Simulation summary

We ran r²SCANh on TiSi<sub>15</sub>C<sub>16</sub> (P3m1, no. 156) and found that its formation energy is -0.28 eV/atom.
When NdEuNi4 (F-43m) is calculated with r2SCAN meta-GGA, the formation energy is -0.21 eV/atom.